Computed values

Al4Ba3Pt4 [Cmcm] | r²SCAN | calculated band gap 0.00 eV